When PdAu2Sn4 in R-3m is calculated with DFT (PBEsol), the enthalpy of formation is -0.28 eV per atom.
We ran DFT (PBEsol) on InGeBi in Pnma and found that its enthalpy of formation is 0.14 eV per atom.